Simulation summary

harmonic transition-state theory on RPBE//rev-vdW-DF2 gives the reaction Rh(EtCp)(cod)* + O* → Rh(EtCp)* + cyclo[CH(O)CH2CH2CHCHCH2CH2CH]* on Rh(100) (cod: 1,5-cyclooctadiene) (remark: an adsorbed state has a lower form, perhaps behind a barrier; only an estimate, as no saddle converged) a log10 of the forward rate constant in s⁻¹ (200 °C, per site at unit coverages) of -30.8, a log10 of the forward rate constant in s⁻¹ (300 °C, per site at unit coverages) of -23.1 and a log10 of the forward rate constant in s⁻¹ (400 °C, per site at unit coverages) of -17.6. harmonic transition-state theory on r2SCAN+rVV10//rev-vdW-DF2 predicts that the reaction WBr5* + H* → WBr4* + HBr* on Si-terminated tetragonal WSi2(112) precovered with 7.2 H per nm² (1.24 nm² cell) (remark: the same calculation in rev-vdW-DF2 missed its lab check on clean surfaces' barriers; the layer rearranges into a higher form than its reference, and a lower one may exist; the barrier may be too high, as the path starts above the reactants' lowest state; may be too fast, as any rise to the separated fragments isn't counted) has a log10 of the forward rate constant in s⁻¹ (200 °C, per site at unit coverages) of -9.7, a log10 of the forward rate constant in s⁻¹ (300 °C, per site at unit coverages) of -5.7 and a log10 of the forward rate constant in s⁻¹ (400 °C, per site at unit coverages) of -2.8. harmonic transition-state theory on RPBE//rev-vdW-DF2 predicts that the reaction Ru(tmm)* → Ru* + tmm* on Al/Ru-terminated RuAl(110) (tmm: trimethylenemethane) has a log10 of the forward rate constant in s⁻¹ (200 °C) of 3.1, a log10 of the forward rate constant in s⁻¹ (300 °C) of 4.8, a log10 of the forward rate constant in s⁻¹ (400 °C) of 6.0 and a log10 of the backward rate constant in s⁻¹ (300 °C, per site at unit coverages) of 8.4. harmonic transition-state theory on rev-vdW-DF2 gives SiH3Cl* dissociation to SiH2Cl* and H* on the Co/Si-terminated CoSi(100) surface at a preadsorbed Cl coverage of 8.5 nm⁻² (simulation cell of 1.17 nm² in the surface plane) (remark: this method missed its lab check on clean surfaces' barriers; the surface itself rearranges; an adsorbed state may be short-lived) a log10 of the forward rate constant in s⁻¹ (200 °C) of 2.2, a log10 of the forward rate constant in s⁻¹ (300 °C) of 3.7 and a log10 of the forward rate constant in s⁻¹ (400 °C) of 4.8. harmonic transition-state theory on optB88-vdW//rev-vdW-DF2 predicts that the dissociation step *OC(O)CC(O)O → *CC(O)O + *CO2 on the (111) facet of Pt (remark: the same calculation in rev-vdW-DF2 missed its lab check on barriers) has a log10 of the forward rate constant in s⁻¹ (200 °C) of 6.1, a log10 of the forward rate constant in s⁻¹ (300 °C) of 7.5, a log10 of the forward rate constant in s⁻¹ (400 °C) of 8.4 and a log10 of the backward rate constant in s⁻¹ (300 °C, per site at unit coverages) of -3.2. harmonic transition-state theory on r2SCAN+rVV10//rev-vdW-DF2 gives the reaction MoO(acac)2* → MoO(acac)* + acac* on Mo(111) (acac: acetylacetonate) (remark: the same calculation in rev-vdW-DF2 missed its lab check on barriers; the saddle has no imaginary mode on a rigid slab; the barrier may be far too high, as the path may not begin at the reactant's lowest pose; DFT didn't follow the whole path) a log10 of the forward rate constant in s⁻¹ (200 °C) of 9.6, a log10 of the forward rate constant in s⁻¹ (300 °C) of 10.0, a log10 of the forward rate constant in s⁻¹ (400 °C) of 10.3 and a log10 of the backward rate constant in s⁻¹ (300 °C, per site at unit coverages) of 5.5. harmonic transition-state theory on rev-vdW-DF2 gives Mo(C6H6)2* → Mo(C6H6)* + C6H6* on tetragonal MoSi2(112) (Si-terminated) with 3.6 N(CH3)2/nm² preadsorbed (simulation cell of 1.65 nm² in the surface plane) (remark: this method missed its lab check on clean surfaces' barriers; the barrier may be too high, as the path starts above the reactants' lowest state; only an estimate, as no saddle converged; may be too fast, as any rise to the separated fragments isn't counted) a log10 of the forward rate constant in s⁻¹ (200 °C) of -11.6, a log10 of the forward rate constant in s⁻¹ (300 °C) of -7.3, a log10 of the forward rate constant in s⁻¹ (400 °C) of -4.3 and a log10 of the reaction probability per collision from the gas (300 °C, if the layer doesn't block it) of -18.2. harmonic transition-state theory on optB88-vdW//rev-vdW-DF2 gives on Ni(111), the step Ni(CH3N(CH2)CH2CH(CH3)O)(a) → Ni(a) + CH3N(CH2)CH2CH(CH3)O(a) (remark: the same calculation in rev-vdW-DF2 missed its lab check on barriers; DFT didn't follow the whole path) a log10 of the forward rate constant in s⁻¹ (200 °C) of 4.7, a log10 of the forward rate constant in s⁻¹ (300 °C) of 5.9, a log10 of the forward rate constant in s⁻¹ (400 °C) of 6.8 and a log10 of the backward rate constant in s⁻¹ (300 °C, per site at unit coverages) of 9.1. harmonic transition-state theory on rev-vdW-DF2 gives the reaction NiCp(NO)* + H* → Ni(NO)* + CpH* on Al-terminated Ni2Al3(10-11) (remark: this method missed its lab check on barriers; probably too high; only an estimate, as no saddle converged) a log10 of the forward rate constant in s⁻¹ (200 °C, per site at unit coverages) of -8.4, a log10 of the forward rate constant in s⁻¹ (300 °C, per site at unit coverages) of -4.5 and a log10 of the forward rate constant in s⁻¹ (400 °C, per site at unit coverages) of -1.7. harmonic transition-state theory on optB88-vdW//rev-vdW-DF2 predicts that the reaction Ru(PhEt)(chd)* + O* → Ru(cyclo[C(CHCH3)CHCHCHCHCH])(chd)* + OH* on Ru(10-11) (PhEt: ethylbenzene, chd: 1,3-cyclohexadiene) (remark: the same calculation in rev-vdW-DF2 missed its lab check on barriers; an adsorbed state has a lower form, perhaps behind a barrier) has a log10 of the forward rate constant in s⁻¹ (200 °C, per site at unit coverages) of -2.6, a log10 of the forward rate constant in s⁻¹ (300 °C, per site at unit coverages) of 0.2 and a log10 of the forward rate constant in s⁻¹ (400 °C, per site at unit coverages) of 2.1. harmonic transition-state theory on rev-vdW-DF2 predicts that the reaction Co(Me-amd)2* → Co(Me-amd)* + Me-amd* on Si-terminated CoSi2(111) precovered with 8.1 H per nm² (1.49 nm² cell, Me-amd: N,N'-dimethylacetamidinate) (remark: this method missed its lab check on clean surfaces' barriers; it may split as it lands; the layer has a lower arrangement that the search missed; the saddle has no imaginary mode on a rigid slab; may be too fast, as any rise to the separated fragments isn't counted) has a log10 of the forward rate constant in s⁻¹ (200 °C) of 6.5, a log10 of the forward rate constant in s⁻¹ (300 °C) of 7.4 and a log10 of the forward rate constant in s⁻¹ (400 °C) of 8.1. harmonic transition-state theory on rev-vdW-DF2 predicts that the reaction AlI3* → AlI2* + I* on Al-terminated θ-CuAl2(001) precovered with 2.2 acac per nm² (1.83 nm² cell, acac: acetylacetonate) (remark: this method missed its lab check on clean surfaces' barriers; the layer rearranges into a higher form than its reference, and a lower one may exist; the layer has a lower arrangement that the search missed; the surface itself rearranges; may be too fast, as any rise to the separated fragments isn't counted) has a log10 of the forward rate constant in s⁻¹ (200 °C) of 11.2, a log10 of the forward rate constant in s⁻¹ (300 °C) of 11.5 and a log10 of the forward rate constant in s⁻¹ (400 °C) of 11.7. harmonic transition-state theory on optB88-vdW//rev-vdW-DF2 predicts that the reaction Ti(cyclo[CCHCHCHCH])(N(CH3)2)3* → Ti(N(CH3)2)3* + cyclo[CCHCHCHCH]* on Si/Ti-terminated C54-TiSi2(131) (axes a < b < c) (remark: the same calculation in rev-vdW-DF2 missed its lab check on barriers; an adsorbate's ring lies on the surface, and has nearly left its metal; the barrier may be too low, as DFT didn't follow the whole path) has a log10 of the forward rate constant in s⁻¹ (200 °C) of 8.1, a log10 of the forward rate constant in s⁻¹ (300 °C) of 9.1 and a log10 of the forward rate constant in s⁻¹ (400 °C) of 9.8. harmonic transition-state theory on optB88-vdW//rev-vdW-DF2 gives the dissociation step Mo(NH3)(PF3)3(ad) → Mo(NH3)(PF3)2(ad) + PF3(ad) on β-Mo2N(001) with mixed Mo/N termination (remark: the same calculation in rev-vdW-DF2 missed its lab check on barriers; a lower path, on which other bonds change too, may exist; only an estimate, as no saddle converged) a log10 of the forward rate constant in s⁻¹ (200 °C) of 7.3, a log10 of the forward rate constant in s⁻¹ (300 °C) of 8.2, a log10 of the forward rate constant in s⁻¹ (400 °C) of 8.9 and a log10 of the backward rate constant in s⁻¹ (300 °C, per site at unit coverages) of 5.3. harmonic transition-state theory on RPBE//rev-vdW-DF2 predicts that the reaction SiH4* + Cl* → SiH3* + HCl* on Ni/Si-terminated NiSi(111) precovered with 6.9 Cl per nm² (1.16 nm² cell) (remark: the layer rearranges into a higher form than its reference, and a lower one may exist; the surface itself rearranges; DFT didn't follow the whole path) has a log10 of the forward rate constant in s⁻¹ (200 °C, per site at unit coverages) of -4.0, a log10 of the forward rate constant in s⁻¹ (300 °C, per site at unit coverages) of -1.2 and a log10 of the forward rate constant in s⁻¹ (400 °C, per site at unit coverages) of 0.8. harmonic transition-state theory on r2SCAN+rVV10//rev-vdW-DF2 gives RhCl(CO)2(ad) → Rh(CO)2(ad) + Cl(ad) on Al/Rh-terminated RhAl(110) precovered with CH3CH(CH2)CH3 at 3.0 × 10¹⁴ cm⁻² (simulation cell of 1.01 nm² in the surface plane) (remark: the same calculation in rev-vdW-DF2 missed its lab check on clean surfaces' barriers; may be too fast, as any rise to the separated fragments isn't counted) a log10 of the forward rate constant in s⁻¹ (200 °C) of 11.2, a log10 of the forward rate constant in s⁻¹ (300 °C) of 11.7, a log10 of the forward rate constant in s⁻¹ (400 °C) of 12.0 and a log10 of the reaction probability per collision from the gas (300 °C, if the layer doesn't block it) of 0.0.